Calculated properties

According to GW (G₀W₀@r²SCAN), orthorhombic AlB₂N₃ in Cmc2₁, #36 (at 12 GPa) has a computed band gap of 6.22 eV.

At the optB88-vdW level, monoclinic S₅SeSn₆ in C2/m, #12 (remark: doubtful: it includes the strain energy of another functional's geometry) shows an energy of formation of -0.58 eV per atom.

At the r2SCAN level, trigonal HfIr₂Sc₂ in P3̄m1, #164 (+2.25% uniaxial strain along [11-20]) shows a lattice constant a of 4.481 Å, a lattice constant c of 5.623 Å, a density of 10.94 g/cm³, a mean distance to the nearest neighbour of 2.740 Å, a shortest distance from Sc to its first shell of neighbours of 2.769 Å and a longest distance from Sc to its first shell of neighbours of 3.261 Å.

At the PBEsol level, cubic Ir₇Zn in Fm3̄m, #225 shows a resistivity at 300 K of 10.6 μΩ cm.

At the PBEsol level, cubic CoGaTi₂ in F4̄3m, #216 shows an energy of formation of -0.30 eV per atom.

At the PET-OMAD-S (machine-learned potential) level, Ga2Al2As3Sb in Cmm2 shows a shear modulus (Hill average) of 34.52 GPa, a Young's modulus (Hill average) of 87.09 GPa, a Poisson's ratio (Hill average) of 0.262, a Vickers hardness (empirical estimate) of 5.212 GPa, a longitudinal speed of sound in a polycrystal of 4.812 km/s and a transverse speed of sound in a polycrystal of 2.734 km/s.

According to r2SCAN, Y2ZnAl in Fm-3m has a volume of 23.2 Å³ per atom.

At the SevenNet-0 (machine-learned potential) level, orthorhombic AlRu₄Ta₃ in Cmmm, #65 shows an energy of formation of -0.54 eV per atom.

According to SevenNet-0 (machine-learned potential), trigonal Pd₉Ta₂V in P3̄m1, #164 has a bulk modulus of 184 GPa.

At the PBEsol level, rhombohedral GePd₂SiTi₂ in R3m, #160 (-1.2% biaxial strain in the (0001) plane) (remark: doubtful) shows a mean electronic relative permittivity of 20.90 and a long-wavelength refractive index (mean over directions) of 4.572.

At the MACE-MPA-0 (machine-learned potential) level, hexagonal AlGeLa in P6/mmm, #191 shows an energy of formation of -0.62 eV per atom.

At the PBEsol level, orthorhombic CdMg₄STe₄ in Imm2, #44 shows a highest zone-centre vibration of the computed cell of 337.2 cm⁻¹.

At the r²SCAN+SOC level, Mg4IrPtAl2 in P-6m2 shows a computed band gap of 0.00 eV.

At the HSE06 level, tetragonal Pd₆SbTa in P4/mmm, #123 shows a density of states within about 0.2 eV of the Fermi level of 0.325 states/eV per atom.

According to HSE06, tetragonal RuTaVW in P4mm, #99 has an elastic constant C13 of 160.8 GPa, an elastic constant C33 of 496.0 GPa, an elastic constant C44 of 94.50 GPa, a Poisson's ratio (Hill average) of 0.307, a longitudinal speed of sound in a polycrystal of 5.513 km/s and a transverse speed of sound in a polycrystal of 2.909 km/s.

According to PET-OMAD-S (machine-learned potential), tetragonal AgSnTiZn in P4mm, #99 has a volume of 17.3 Å³ per atom.

At the r²SCAN+D3(BJ)-ATM level, tetragonal CsFH₂Sr in P4/mmm, #123 shows a static permittivity of 13.9.

According to HSE06, tetragonal CdFe₂Ti₈Zn in I4/mmm, #139 has an energy of formation of -0.03 eV per atom.

At the r2SCAN level, Ga2PAs in P21/m shows a shear modulus (Hill average) of 51.89 GPa, a Young's modulus (Hill average) of 125.9 GPa, a Poisson's ratio (Hill average) of 0.213, a Vickers hardness (empirical estimate) of 7.835 GPa and a longitudinal speed of sound in a polycrystal of 5.505 km/s.

At the rVV10 level, rhombohedral Sb₄Se₃ in R3̄m, #166 (remark: without LO-TO splitting) shows a top optical phonon of 181 cm⁻¹.

At the r²SCAN+D3(BJ) level, rhombohedral Mg₄S₅Se₃Zn₄ in R3m, #160 (remark: doubtful: it includes the strain energy of another functional's geometry) shows an energy of formation of -1.25 eV per atom.

At the EAM (force field) level, trigonal Al₃PtTi₂ in P3m1, #156 (remark: doubtful: it relaxed to a cell whose proportions differ from the given one's by over 8%) shows a lowest optical phonon at the zone centre (negative if imaginary) of 39.50 cm⁻¹.

At the PBEsol level, rhombohedral Cl₆SrTi in R3̄m, #166 shows a mean electron mass of 3.02 electron masses.

According to HSE06, tetragonal As₃CuTi₂ in P4̄m2, #115 (on the lattice of CuHf2As3) has a computed band gap of 0.00 eV.